{"formula": "Tl2LaKI6", "sg": "R3", "xc": "r²SCAN", "remark": "without LO-TO splitting", "ω_max(Γ) [cm^-1]": 127}
{"formula": "BiCa4Se2I", "sg": "I4/mmm", "xc": "TPSSh", "calculated E_g^dir [eV]": 1.685}
{"formula": "Cu3YB2", "sg": "P6/mmm", "xc": "r2SCAN-L", "E_f [eV per atom]": 0.05}
{"formula": "AlZnCuAg", "sg": "P4mm", "xc": "HISS+SOC", "DOS near E_F (about ±0.2 eV) [states/eV per atom]": 0.160, "mean Fermi velocity ⟨v_F⟩ [10⁵ m/s]": 13.16}